First-principles data

Mg$_2$Tl [P$\bar{6}$2m, no. 189] by r²SCAN -> resistivity at 300 K (a) 37 μΩ cm, resistivity at 300 K (c) 12 μΩ cm
orthorhombic MnCoGe by GGA-PBEsol -> resistivity at 300 K (a) 41 μΩ cm, resistivity at 300 K (b) 29 μΩ cm, resistivity at 300 K (c) 34 μΩ cm
ZrIn$_3$ [I4/mmm, no. 139] by r²SCAN -> resistivity at 300 K (a) 14 μΩ cm, resistivity at 300 K (c) 15 μΩ cm
ZrNi2Si2 [I4/mmm] by r²SCAN -> resistivity at 300 K (a) 16 μΩ cm, resistivity at 300 K (c) 8.6 μΩ cm